Simulation summary

Q: What does r²SCAN+rVV10 give for C13H10BF2N3 [Cc]?
A: The distance to the next valence band is 0.00 eV.

Task: estimate the r²SCAN+rVV10 result for orthorhombic Rb4AtBr3 [Cmmm].
Answer: distance to the next valence band 0.17 eV

Task: estimate the r²SCAN result for cubic PtIn6Si2O9 [Fm-3m].
Answer: distance to the next valence band 0.00 eV

Q: What does r²SCAN give for monoclinic Li3SmBi2S6 [C2/m]?
A: The distance to the next valence band is 0.70 eV.

Task: estimate the r²SCAN+rVV10 result for orthorhombic KMgAuTe2 [Cmme].
Answer: distance to the next valence band 0.00 eV

Task: estimate the r²SCAN+rVV10 result for cubic double perovskite Cs2BiCuBr6.
Answer: distance to the next valence band 0.27 eV

Task: estimate the r²SCAN+rVV10 result for CsCuHgS2 [P2/c].
Answer: distance to the next valence band 0.08 eV

Task: estimate the r²SCAN+rVV10 result for monoclinic BaLaCl5 [C2/c].
Answer: distance to the next valence band 0.21 eV

Task: estimate the r²SCAN+rVV10 result for orthorhombic KIn2Sn2Br7 [Imm2].
Answer: distance to the next valence band 0.16 eV

Q: What does r²SCAN give for monoclinic Y7ScO12 [C2/c]?
A: The distance to the next valence band is 0.00 eV.

Task: estimate the r²SCAN result for monoclinic Na2CdHfO4 [P2/m].
Answer: distance to the next valence band 0.66 eV

Task: estimate the r²SCAN+rVV10 result for C15H15MnN4O5 [P-1].
Answer: distance to the next valence band 0.00 eV

Task: estimate the r²SCAN result for pseudobrookite-type MgTi2O5.
Answer: distance to the next valence band 0.00 eV

Q: What does r²SCAN+rVV10 give for monoclinic Tl3TbBi2Se6 [C2/m]?
A: The distance to the next valence band is 0.76 eV.

Task: estimate the r²SCAN+rVV10 result for hexagonal NaSrBi [P-62m].
Answer: distance to the next valence band 0.08 eV

Q: What does r²SCAN give for triclinic Li3B7O12 [P-1]?
A: The distance to the next valence band is 0.07 eV.

Q: What does r²SCAN+rVV10 give for monoclinic CsPHS3 [Cm]?
A: The distance to the next valence band is 0.43 eV.

Q: What does r²SCAN+rVV10 give for monoclinic Na3LiTh2Te6 [C2/m]?
A: The distance to the next valence band is 0.00 eV.

Task: estimate the r²SCAN result for trigonal Tl3HgZn2F9 [P-3m1].
Answer: distance to the next valence band 0.00 eV

Task: estimate the r²SCAN+rVV10 result for elpasolite Cs2NaTmBr6.
Answer: distance to the next valence band 0.00 eV

Task: estimate the r²SCAN+rVV10 result for monoclinic CsRbGeS3 [C2/m].
Answer: distance to the next valence band 0.00 eV

Q: What does r²SCAN give for KPaOS2 [P4/mmm]?
A: The distance to the next valence band is 0.90 eV.

Task: estimate the r²SCAN+rVV10 result for rhombohedral Bi2Se3 [R-3c].
Answer: distance to the next valence band 0.15 eV

Task: estimate the r²SCAN result for tetragonal Ca4H6O [P42/nmc].
Answer: distance to the next valence band 0.00 eV